Calculated properties

Formula	Symmetry	Method	Result
K2BiScSe4	P2/m	r2SCAN+rVV10	mean Bader basin volume (K) 21.3 Å³; mean Bader basin volume (Bi) 23.2 Å³; mean Bader basin volume (Sc) 11.3 Å³; mean Bader basin volume (Se) 36.5 Å³
Na$_{2}$SrPuF$_{8}$	I$\bar{4}$m2, #119	r2SCAN+U	mean Bader basin volume (Na) 8.4 Å³; mean Bader basin volume (Sr) 15.9 Å³; mean Bader basin volume (Pu) 15.3 Å³; mean Bader basin volume (F) 15.2 Å³
Pd9AuZn2	P4/mmm	r2SCAN	mean Bader basin volume (Pd) 15.4 Å³; mean Bader basin volume (Au) 17.1 Å³; mean Bader basin volume (Zn) 11.1 Å³
K$_{6}$YbBr$_{8}$	Fm$\bar{3}$m, #225	r2SCAN+rVV10	mean Bader basin volume (K) 22.0 Å³; mean Bader basin volume (Yb) 17.2 Å³; mean Bader basin volume (Br) 44.8 Å³